Computed values

With DFT-PBEsol, we obtain for tetragonal ZrTaC2 (zirconium tantalum carbide) [No. 123] (remark: without LO-TO splitting) a highest Γ-point phonon frequency of 640 cm^-1.

With GFN1-xTB (tight binding), we obtain for CaF2-type NiSi2 (remark: without LO-TO splitting) a highest Γ-point phonon frequency of 187 cm^-1.